crystal, system, theory, mean d_Zr-O to the surface prior to the kick [Å], "q(Zr) of the kicked atom (Bader partitioning, before recoil) [e]", pre-recoil average Bader net charge of the oxygen atoms bonded to it [e]
bare monoclinic ZrO2(001) in a rearranged form, "recoil ejection of Zr from the surface, primary knock-on atom Zr, 0.92 Å deeper than the outermost atom, 5 Zr–O bonds to the slab, directed along the normal toward vacuum, 1.07 nm² cell, 0 K", DFT-r2SCAN, 2.07, 2.58, -1.30